Simulation summary

Q: What does DFT-PBEsol give for a (11-20)-oriented surface of CsSmS2 (R-3m) (d_slab = 6.2 Å)?
A: The ⟨d_NN⟩ is 2.878 Å, the slab thickness between the outermost nuclei is 4.730 Å and the minimum interatomic distance is 2.647 Å.

Q: What does vdW-DF give for a (0001)-oriented surface of Au2In3 (P6_3/mmc) (d_slab = 13.2 Å)?
A: The workfunction is 3.6 eV.